* AgMg₂AlS₄ in I-42m: HSE06+D3 computed min. direct gap 3.90 eV, crystal density 3.06 g cm⁻³, energy relative to competing phases 51 meV per atom
* SnClF (tin(II) chloride fluoride) in Pnma: HSE06+D3 computed min. direct gap 4.23 eV, crystal density 4.36 g cm⁻³, energy relative to competing phases -4 meV per atom